Calculated properties

Formula & Case & Theory & Remark & Adsorption energy ΔE_ads of the unreacted species (more negative = more strongly bound) [eV] & Reaction energy from separated reactants to product [eV] \\
\hline
(111)-oriented Si with 100% of its top-layer atoms carrying one CH₃ apiece & etch step (*Si)3Si(CH3) + H2O(g) → (*Si)2Si(CH3)(OH) + *SiH (H2O breaking the Si-Si back bond), 1.15 nm² cell & RPBE//r²SCAN+rVV10 & not checked against measurements & 0.03 & 1.58 \\